Computed values

Ga3Ru7 (C2/m) was studied in GGA-PBEsol, where its formation energy equals 0.00 eV/atom. Mn2P (P6_3/mmc) was studied in TM, where its formation energy equals -0.24 eV/atom.